Simulation summary

CCuFKO3 in #26 (bands: r2scan) was studied in constrained RPA (on r²SCAN's bands without spin), where its U_cRPA (frontier d bands) equals 2.9 eV, its U/W for the frontier d manifold in the constrained random-phase approximation equals 1.72 and its ratio of the intersite electron-transfer energy cost to the hopping-induced orbital broadening equals 1.70.
Cs7F11V2 in #139 (bands: r2scan) was studied in constrained RPA (on r²SCAN's bands without spin), where its U_cRPA (frontier d bands) equals 6.8 eV, its cRPA Hund's coupling J for the frontier d bands equals 0.50 eV, its U/W for the frontier d manifold in the constrained random-phase approximation equals 7.07 and its ratio of the intersite electron-transfer energy cost to the hopping-induced orbital broadening equals 9.34.